According to PET-MAD (a learned potential), the Si jump around site 18 (Si-O-Si bond angles of 144° and 154°) along O-Si⁴⁺-O in Si(001)/SiO2 interface model A has an energy of formation relative to the atom in the silicon crystal of 3.08 eV and a migration barrier height ΔE_m of 1.85 eV.
According to r2SCAN (VASP, relaxed, arrangements: 3), C making the Si(0)-Si(+3)-O diffusion jump at the (110)-oriented Si/SiO2 boundary subjected to -7.0% strain (structural model A, entry no. 8: 2.34 Å Si-Si bond, 134° Si-O-Si angle) has an energy of formation relative to the atom in the silicon crystal of 1.58 eV and a final-state energy relative to the initial state of the hop of 2.86 eV.
According to HSE, As migration along the Si⁰-Si²⁺-O path at the Si(001)/SiO2 interface under -1.2% strain (model B, entry 21, Si-Si bond length 2.35 Å, Si-O-Si bond angle 142°) has an energy of formation relative to the atom in the silicon crystal of 2.21 eV, a final-state energy relative to the initial state of the hop of 1.34 eV and a migration barrier height ΔE_m of 2.56 eV.
At the PET-MAD (a learned potential) level, B hopping along Si⁰-Si²⁺-O at a rough Si(001)/SiO2 interface (entry 55: Si-Si 2.44 Å, Si-O-Si 160°) shows an energy of formation relative to the atom in the silicon crystal of 2.13 eV and a final-state energy relative to the initial state of the hop of 0.0475 eV.
At the HSE level, O migration along Si³⁺–GeH2–Si⁴⁺ (GeH2 substituting for O) in model A of the Si(111)/SiO2 interface under +2.0% strain (crossing 22, Si–O–Si angle 141°) shows an energy of formation relative to the atom in the silicon crystal of -0.382 eV and a final-state energy relative to the initial state of the hop of -0.183 eV.
At the PET-MAD (a learned potential) level, P hopping along Si³⁺-O-Si⁴⁺ at a thick Si(001)/SiO2 interface, model D (across 18: Si-O-Si 146°) at -3.0% strain shows an energy of formation relative to the atom in the silicon crystal of 4.54 eV and a final-state energy relative to the initial state of the hop of -0.0814 eV.
According to PET-MAD (a learned potential), the Na jump between two O neighbors of Si⁴⁺ in Si(001)/SiO2 interface model A (site 3, Si-O-Si bond angles of 124° and 162°) has an energy of formation relative to the atom in the silicon crystal of -0.678 eV and a migration barrier height ΔE_m of 0.0112 eV.
At the PET-MAD (a learned potential) level, the elementary silicon diffusion step across the O–Ge–O unit, with Si(IV) replaced by Ge, at the SiO2-on-Si(001) boundary (structural model A, around site 1, 118° and 132° Si–O–Si bridges) shows an energy of formation relative to the atom in the silicon crystal of 4.58 eV and a final-state energy relative to the initial state of the hop of -2.14 eV.
At the PET-MAD (a learned potential) level, Si hopping along C(for Si²⁺)-O-Si³⁺ at a Si(001)/SiO2 interface, model A (across 18: Si-O-Si 144°) shows an energy of formation relative to the atom in the silicon crystal of 1.98 eV and a final-state energy relative to the initial state of the hop of 2.42 eV.
At the PET-MAD (a learned potential) level, As migration along Si³⁺–O–Ge (Ge substituting for Si³⁺) at the Si(001)/SiO2 interface (model B, across bridge 6, Si–O–Si angle 137°) shows an energy of formation relative to the atom in the silicon crystal of 4.69 eV and a final-state energy relative to the initial state of the hop of -0.643 eV.
According to PET-MAD (a learned potential), O hopping along P(for O)-Si⁴⁺-CH2(for O) in amorphous SiO2, model E (around 31: Si-O-Si 120° and 120°) has an energy of formation relative to the atom in the silicon crystal of -0.588 eV and a migration barrier height ΔE_m of 3.06 eV.
At the r2SCAN (CP2K, on a learned potential's structure) level, Si(110)–SiO2 interface model D with Ge migrating via Si³⁺–O–Si⁴⁺ (crossing no. 28, θ(Si–O–Si) = 158°) shows an energy of formation relative to the atom in the silicon crystal of 4.18 eV and a final-state energy relative to the initial state of the hop of -0.163 eV.